| Compound | Symmetry | Method | net spin moment [μ_B/atom] |
|---|---|---|---|
| RbMnThS4 | P-1 | r2SCAN+rVV10 | 0.00 |
| TlMnBr3 | Pnma | r2SCAN+U+rVV10 | 0.00 |
| Co2PdRhO6 | R3 | r2SCAN+U | 0.30 |
| trisilver tetroxide | P2_1/c | r2SCAN meta-GGA | 0.09 |